Computed values

HSE06 on r2SCAN geometries predicts that a Zn atom (neighbours O at 1.93, 1.98 and 1.99 Å; nearest metal Ga at 2.99 Å; 2.12 Å from the defect) at an O vacancy (charge +1; the missing O was bonded to 1 In, 1 Ga and 2 Zn; nearest metals Ga at 1.8 Å, Zn at 2.1 Å, Zn at 2.5 Å, In at 2.6 Å and Ga at 3.5 Å) in amorphous InGaZnO4 (cooled at 3 K/ps) (remark: a learned potential made the glass; it may ionize in a larger cell; this form is never the stable one in HSE06) has an atomic s spin population ρ<sub>s</sub> in the PAW sphere of 0.040 electrons, a spin-up minus spin-down p occupancy of the atom's PAW sphere of 0.039 electrons and a d-projected spin population within the atomic PAW sphere of 0.008 electrons.